Computed values

Compound & Case & Method & Remark & Vertical transition level relative to the a-InGaZn$_{4}$O$_{7}$ valence band maximum, q = +1 → 0 [eV] & Franck-Condon relaxation energy in charge state 0 after the vertical transition from +1 [eV] & Vertical transition level relative to the a-InGaZn$_{4}$O$_{7}$ valence band maximum, q = 0 → +1 [eV] & Franck-Condon relaxation energy in charge state +1 after the vertical transition from 0 [eV] & Configuration coordinate displacement ΔQ for the +1/0 transition [amu^½ Å] \\
\hline
Sn_Zn point defect close to the interface of amorphous Al$_{2}$O$_{3}$ on amorphous InGaZn$_{4}$O$_{7}$ & 2.7 Å from interface 2 in a-InGaZn$_{4}$O$_{7}$, coordinated by 4 O & HSE06 & one site in one model; a metastable level; the glass itself may hold the carrier; not converged with the cell's size; this method missed its lab check; includes rebonding & 2.61 & 1.09 & 0.48 & 1.04 & 4.8 \\